First-principles data

crystal & system & theory & remark & highest harmonic wavenumber of the defect's atoms, with the host held [cm-1] & Bader charge of that F [e] \\
\hline
F on O's site in amorphous InGaZnO4 (cooled at 270 K/ps) & charge +1, as a fluoride ion, with F bonded to Ga at 1.90 Å, In at 2.24 Å & r²SCAN & a learned potential made the glass & 430 & -0.78 \\